When a P atom (in C4H11O3P; bonded to 3 O and C) of reacted BuPO3H2 (bonded to the surface, from which Cl came loose) on Cl/Si(100)-(2×1) (1 ML, one Cl per dimer atom) (coverage 0.42 × 10¹⁴ cm⁻²) is calculated with r²SCAN ΔSCF on r²SCAN+rVV10 geometries (remark: its lab check passed, but had no case like this; other products may be lower), the P 2p3/2 binding energy (referenced to the vacuum level of the adsorbate-free surface, calibrated to one measured line) is 140.17 eV.

When solid Sc(C13H28N3)3 (C13H28N3 has SMILES CC(C)N=C([N-]C(C)C)N(C(C)C)C(C)C) (hypothetical molecular crystal isostructural with its cerium counterpart, space group P21/c, 4 formula units per primitive cell) is calculated with rev-vdW-DF2, the mass per unit volume is 1.087 g cm⁻³ and the unique-axis cell parameter is 19.730 Å.

We ran r²SCAN+rVV10 on layered hexagonal (held flat) GaN with Mg on 4.17% of the cation sites and Ge on 4.17% of the cation sites (stress-free, one quasi-random Ga44Mg2Ge2N48 cell) and found that its CN_eff(N) is 3.6 and its mean bond length around N is 1.942 Å.

When one impact of a neutral 25 eV Ar atom on rearranged form of bare β-Si3N4(0001) (incident along the normal, on a line that passes 1.78 Å from N 0.8 Å below the top and 0.46 Å from Si 1.9 Å below the top, slab at 0 K, depths below the host's highest atom, negative above it) is calculated with r²SCAN molecular dynamics (remark: one trajectory, not a mean), the slab KE at t = 171 fs is 5.48 eV.

We ran r²SCAN ΔSCF on r²SCAN+rVV10 geometries on a surface Al atom (bonded to 9 Al, and to N of the adsorbate; 0.1 Å above the adsorbate-free surface's top heavy atom; one of 2 alike) beside reacted NO (split into N (on Al) and O (on Al)) on bare Al(111) surface (coverage 0.91 × 10¹⁴ cm⁻²) (remark: its lab check passed, but had no case like this; other products may be lower) and found that its Al 2p3/2 core-level binding energy relative to E$_{F}$ (calibrated against one experimental peak) is 72.67 eV, its Al 2p3/2 BE shift from the substrate signal is 0.02 eV, its initial-state term of ΔE$_{B}$(Al 2p3/2) relative to the substrate line is -0.16 eV and its Al 2p3/2 XPS shift due to final-state effects, measured from the substrate's own peak is 0.18 eV.

When Rh(CH$_{2}$CHCH$_{2}$)$_{3}$* dissociation into Rh(CH$_{2}$CHCH$_{2}$)$_{2}$* and CH$_{2}$CHCH$_{2}$* on O-precovered Rh(211) (7.9 O/nm²) (A = 1.78 nm²) is calculated with harmonic transition-state theory on RPBE//rev-vdW-DF2 (remark: may be too fast, as any rise to the separated fragments isn't counted; the reactant is unbound in this method, so this means little), the log10 of the rate constant of the forward reaction in s⁻¹ at 200 °C is 10.9, the log10 of the rate constant of the forward reaction in s⁻¹ at 300 °C is 11.4 and the log10 of the rate constant of the forward reaction in s⁻¹ at 400 °C is 11.8.

We ran ωB97M-V//ωB97X-D3(BJ) on the gas-phase dissociation NbF4(OtBu)⁻ → NbF3(OtBu) + F⁻ (remark: not checked against measurements) and found that its 0 K dissociation energy is 3.54 eV.

When a Ga atom (bonded to 5 O; 3.81 Å from the defect) at an O vacancy (charge +2; the missing O was bonded to 3 Ga; nearest metals Ga at 1.8 Å, Ga at 2.1 Å, Ga at 2.8 Å, In at 3.1 Å and Ga at 3.5 Å) in a-InGaO (In:Ga = 1:2) is calculated with HSE06 on r²SCAN geometries (remark: such values missed their lab check; a learned potential made the glass), the ⁷¹Ga NMR quadrupolar coupling parameter C_Q is -10.4 MHz.

When Ag at the Σ5 (310)[001] symmetric tilt grain boundary in bcc W (substituting for W, 3.15 solute atoms per nm²) is calculated with PBEsol + Landauer transport (remark: the same calculation in r2SCAN missed its lab check on pure metals' clean boundaries; may not be converged), the solute contribution to the specific grain boundary resistance is 0.44 fΩ m², the resistance-area product is 1.47 fΩ m², the ⟨R⟩, average electron reflection probability is 58.3 % and the Landauer conductance per unit area is 0.3971 ×10¹⁵ S/m².

We ran r²SCAN+rVV10//rev-vdW-DF2 on Al(CH3CH(CH2)CH3)2F adsorbed on Al-terminated NiAl(100) (remark: the same calculation in rev-vdW-DF2 missed its lab check; some starts fell apart, so it may be short-lived) and found that its adsorption energy, with more negative values meaning stronger binding is -2.66 eV and its formation energy taking Al(s), CH$_{4}$(g), HF(g) and H$_{2}$(g) as the reference states is 1.76 eV.

When one Sc atom on free-standing monolayer 1T-TiS2 with two S vacancies, one in each face and as close as they can be (at its deepest site) is calculated with r²SCAN+rVV10 (remark: at its deepest site the atom has taken the place of one Ti, which it pushed off), the distance from the sheet's mid-plane is 0.19 Å, the Bader charge on the Sc atom is 1.77 e, the Hirshfeld-partitioned spin magnetization on Sc is 0.03 μ_B, the N↑ − N↓ is 1 μ_B, the minimum Sc–S separation is 2.40 Å and the minimum Sc–Ti separation is 3.13 Å.

We ran r²SCAN+rVV10 with HSE06 band edges on Te incorporated on the Sb sublattice (TeSb) in GaAlSb$_{2}$ [#115] (chemically ordered alloy, growth conditions giving the lowest formation energy, Δμ(Te) = -0.84 eV, Δμ(Sb) = -0.41 eV with respect to elemental Te and Sb) (remark: not checked against measurements) and found that its formation energy at the VBM for charge state +1 is -0.23 eV and its ΔH$_{f}$ (E$_{F}$ = E$_{VBM}$ + E$_{g}$/2) is 0.32 eV.

We ran r²SCAN on a Ca–Ca defect pair (CaAl–CaAl) in α-Al$_{2}$O$_{3}$ [#167] (lowest-energy configuration for each charge state) (remark: not checked against measurements) and found that its Ω$_{rel}$ at q = 0 is 25.0 Å3, its slope of the defect formation energy versus biaxial strain in the (001) plane (tensile positive) for charge state 0 is -763 meV/%, its minimum ∂E$_{form}$/∂ε over orientations, uniaxial tension along [100] with lateral relaxation, charge state 0 is -332 meV/% and its rate of change of the formation energy with uniaxial-stress tensile strain along [100], q = 0, highest value over orientations is -217 meV/%.

We ran HSE on Cu incorporated on the Zr sublattice (CuZr) in monoclinic ZrO$_{2}$ (total magnetization (μB): 1 for q = -2, 0 for q = -3) (remark: such values missed their lab check) and found that its relaxation energy in charge state -2, from the equilibrium geometry of charge state -3 is 1.11 eV, its dimensionless Huang–Rhys coupling constant S for the defect relaxing in charge state -2 from its charge -3 geometry is 25, its effective mode energy in charge state -2, one-dimensional -2/-3 configuration coordinate is 39 meV, its relaxation energy in charge state -3, from the equilibrium geometry of charge state -2 is 1.08 eV, its dimensionless Huang–Rhys coupling constant S for the defect relaxing in charge state -3 from its charge -2 geometry is 27 and its effective mode energy in charge state -3, one-dimensional -2/-3 configuration coordinate is 34 meV.

When Co on Ta's site in TaN [P-62m] (the lowest of the inequivalent sites, rich limits set by the pure elements or spontaneous vacancies, ignoring other compounds) is calculated with optB86b-vdW on r²SCAN geometries (remark: not checked against measurements; may not be converged with the cell's size), the defect formation energy of dissolved Co, Ta-rich chemical potentials, bulk Co reference is 3.08 eV and the defect formation energy of dissolved Co, N-rich chemical potentials, bulk Co reference is 0.40 eV.

We ran HSE on a Hf–vacancy defect pair (HfLa–VO) in hexagonal La$_{2}$O$_{3}$ [#164] (charge -2, spin 3/2, on the O site with 4 La at a mean 2.39 Å, about C3v symmetry, nucleus: O with 1 Hf at 2.02 Å and 3 La at 2.43 to 2.67 Å, 2.67 Å from the atom with the most spin, mean of 3 alike) (remark: the ground state is unsure) and found that its l = 1 component of the spin population in the atom's PAW sphere is 0.026 electrons.